r²SCAN run on half-Heusler TiPtSn in F4̄3m finished: energy of the cheapest swap of two unlike atoms = 2.86 eV
r²SCAN run on LaMg₂Ni in Cmcm finished: energy of the cheapest swap of two unlike atoms = 1.23 eV